Calculated properties

compound & space group & functional & result \\
\hline
In5Br4Cl & R-3m & r²SCAN + SOC & valence-band spin splitting 0.00 meV; spin-splitting parameter α of the valence band 0.00 eV Å; conduction-band spin splitting 0.00 meV; spin-splitting coefficient αCB 0.00 eV Å \\
C20H31N8O11V3Zn2 & P1 & r²SCAN + SOC & valence-band spin splitting 0.00 meV; conduction-band spin splitting 0.00 meV \\
cesium potassium lutetium chloride (Cs2KLuCl6) & Fm-3m & r²SCAN + SOC & valence-band spin splitting 0.00 meV; spin-splitting parameter α of the valence band 0.00 eV Å; conduction-band spin splitting 0.00 meV; spin-splitting coefficient αCB 0.00 eV Å \\
Sb3AsS6 & P21/m & r²SCAN + SOC & valence-band spin splitting 0.00 meV; spin-splitting parameter α of the valence band 0.00 eV Å; conduction-band spin splitting 0.00 meV; spin-splitting coefficient αCB 0.00 eV Å \\